| formula | space group | system | functional | result |
|---|---|---|---|---|
| SiC2N4 | Pn-3m | at 3 GPa | r²SCAN | lowest q = 0 optical phonon frequency ν_opt (minus sign if imaginary) -143.6 cm⁻¹; direction-averaged optical dielectric constant 2.482; n_∞ (orientational average) 1.575; birefringence (n_e − n_o) 0.000 |
| monoclinic CaI3PZn2 | Pm, monoclinic | - | r²SCAN | lowest q = 0 optical phonon frequency ν_opt (minus sign if imaginary) 24.96 cm⁻¹ |
| rhombohedral Ba2CuIr | R3m, rhombohedral | at 2 GPa | HSE | lowest q = 0 optical phonon frequency ν_opt (minus sign if imaginary) 59.85 cm⁻¹ |
| orthorhombic AgSn2Te3 | Immm, orthorhombic | +1% uniaxial strain along [010] | HSE | lowest q = 0 optical phonon frequency ν_opt (minus sign if imaginary) 27.93 cm⁻¹ |